Computed values

r2SCAN predicts that Mo_i in amorphous Ru50Zr50 (inserted into the largest voids, then relaxed, average over sites) (remark: not checked against measurements; a learned potential made the glass; some hops end in hardly any well; other atoms move most in some hops; some hops don't start from their lowest state) has a solution energy at the saddle point of the lowest-barrier hop, relative to bulk Mo of 2.04 eV. HSE06-D3(BJ)//r2SCAN+rVV10 gives the etch step (*O)SiF3 + CH3F(g) → *OCH3 + SiF4(g) (CH3F breaking the last Si-O back bond; once the site has reacted with 2 HF) on amorphous SiO2 with a surface OH density of 4.1 nm⁻² (initial coordination shell of the reacting Si: 3 F at 1.56, 1.57 and 1.57 Å plus 1 O at 1.60 Å, scissile bond 1.60 Å, supercell area 1.45 nm²) (remark: r2SCAN+rVV10 missed its lab check on barriers; one patch of a glass that a learned potential made; one site of one small amorphous model; the surface is metastable, as it has a lower form) a reaction barrier measured from the adsorbed initial state of 2.39 eV, a transition state energy ETS referenced to the free reactants of 2.06 eV, a reverse barrier from the adsorbed products of 2.22 eV and an effective activation energy Ea,eff (largest rise from any state to any subsequent state, desorption included) of 2.39 eV.